DFT results

When the MoCl<sub>4</sub> + SiCl<sub>3</sub> → MoCl<sub>3</sub> + SiCl<sub>4</sub> reaction with all species adsorbed on Si-terminated Mo<sub>3</sub>Si(110) is calculated with rev-vdW-DF2 (remark: this method puts whole depositions too far uphill), the reaction energy at infinite separation of the adsorbed species is 0.75 eV.
We ran DFT (r2SCAN) on a Zn atom (bonded to 4 O; 3.28 Å from the defect) at an O vacancy (charge +2; the missing O was bonded to 1 In and 3 Zn; nearest metals In at 2.3 Å, Zn at 2.4 Å, Zn at 2.5 Å, Zn at 2.7 Å and Zn at 3.3 Å) in amorphous In-Zn mixed oxide with a molar In-to-Zn ratio of 1:2 (remark: not checked against measurements; a learned potential made the glass; without the cell's charged background, about 0.2 eV higher per unit of positive charge; with the core hole its sign may differ) and found that its initial-state Zn 1s core-level binding energy shift relative to the Zn average in the defect-free film is -0.15 eV and its initial-state contribution to the Zn 1s binding energy shift, referenced to the same atom with no defect present is 0.03 eV.
When interstitial H atom in the vicinity of the a-HfO<sub>2</sub>/a-In<sub>3</sub>GaZn<sub>2</sub>O<sub>8</sub> interface (6.2 Å from interface 2 in a-HfO<sub>2</sub>, bonded to 1 O for q = +1 and to 3 Hf for q = -1) is calculated with DFT (r2SCAN) (remark: one site in one model; the H stays a proton, with its electrons on the stack's own atoms; a charge may be bound only by the small cell; the same calculation in HSE06 missed its lab check), the effective correlation energy U_eff at charge state 0 is -3.94 eV.
When a bilayer of α-In2Se3-type Ga2Se3 (fourfold side up) on α-In2Se3-type Ga2Se3 (fourfold side down) with its upper layer shifted 7/12 of the cell's long diagonal from AbBcA AbCcA stacking (sites lettered from the bottom, anions in capitals, AbBcA BcAaB is at 1/3) is calculated with r2SCAN+rVV10 (remark: not checked against measurements), the energy relative to AbBcA BcAaB stacking is 15.40 meV per unit cell and the distance from the top atomic plane of the lower layer to the bottom atomic plane of the upper layer is 3.316 angstrom.
When an O vacancy near the interface of Hf<sub>0.5</sub>Zr<sub>0.5</sub>O<sub>2</sub>/SiO<sub>2</sub> on Si(001) (1.7 Å into the amorphous SiO2 from interface 3, the second interface of SiO2 with Hf0.5Zr0.5O2, at a site bonded to 2 Si, Fermi level at the VBM of Si, against O2 molecules) is calculated with HISS (remark: one site in one model; not converged with the cell's size; not checked against measurements), the ΔH<sub>f</sub> (q = +2) is 5.76 eV.
When the reaction MoCp2* + H* → Mo(Cp)* + CpH* on Mo(110) is calculated with rev-vdW-DF2 (remark: the saddle is only one stage's, and another may be higher; DFT didn't follow the whole path), the d(Mo–C) at the transition state for the bond being cleaved is 2.88 angstrom, the length of the forming C-H bond in the transition state is 1.11 angstrom, the magnitude of the imaginary vibrational wavenumber at the saddle point, slab kept rigid is 62 1/cm, the net Bader charge of the adsorbate at the transition state is -1.01 e and the zero-point energy correction to the forward activation energy is 0.13 eV.
We ran DFT (r2SCAN) on wurtzite GaN containing 25 at.% lutetium relative to total cations (zero pressure, single Ga<sub>36</sub>Lu<sub>12</sub>N<sub>48</sub> SQS realization, uniform (no nucleation or domain walls) switching through the layered hexagonal structure) (remark: not checked against measurements) and found that its polarization switching barrier is 306.8 meV per formula unit, its energy of the polarization-reversed state with respect to the starting state, for a fixed dopant arrangement is 6.3 meV per formula unit and its P<sub>s</sub> = ΔP/2 along the c axis is 116.9 μC/cm².
When the gas-phase reaction SiCl3(CH2CH2CH3) + cyclo[CH2SiH2CH2SiH2] → SiCl2(CH2CH2CH3)(CH2SiH2CH2SiH2Cl) (second reactant: a molecular model of a carbosilane ring of two Si; surface modeled: a low-k organosilicate) is calculated with ωB97X-D3(BJ), the separation in the product of the silicon and chlorine atoms whose bond was cleaved is 5.38 angstrom, the Mayer bond order of the broken Si-Cl bond in the product is 0.00, the length of the new silicon–carbon bond in the reaction product is 1.84 angstrom, the Mayer's bond order for the new silicon-carbon bond in the reaction product is 1.12, the length of the new silicon–chlorine bond in the reaction product is 2.07 angstrom and the Mayer's bond order for the new silicon-chlorine bond in the reaction product is 1.10.
When a Ru interstitial in Si (silicon) (lowest-energy configuration for each charge state) is calculated with DD-r2SCAN, the Ω<sub>rel</sub> at q = 0 is 2.5 Å³, the slope of the defect formation energy versus biaxial strain in the (001) plane (tensile positive) for charge state 0 is -20 meV/% and the slope of defect formation energy vs. axial tensile strain, uniaxial stress in the [110] direction, q = 0 is -9 meV/%.
When the gas-phase reaction SiMe3(OEt) + HF → SiMe3F + EtOH is calculated with CCSD(T)//PBE0-D3(BJ) (remark: not checked against measurements; the barrier from the reactants' complex may be much higher), the one-step barrier height in enthalpy at 298 K with respect to the free reactants is 75.1 kJ/mol.
When the fcc Al Σ99 STGB (tilt axis [1-10], boundary plane (771)) is calculated with DFT (r2SCAN) (remark: not checked against measurements), the work of separation of the interface is 1.78 J/m².
We ran DFT (PBEsol) on RP-phase Sr<sub>4</sub>Ti<sub>3</sub>O<sub>10</sub> ((001) film at +1% biaxial strain, space group Fmm2, the ideal Ruddlesden-Popper cell's axes a ≤ b) (remark: not checked against measurements; functionals disagree on whether it's polar; its symmetry isn't settled) and found that its average Ti polar off-centering along a is 0.051 angstrom, its mean Ti polar displacement ⟨u<sub>b</sub>⟩ is 0.051 angstrom and its average c-axis polar displacement of titanium atoms is 0.000 angstrom.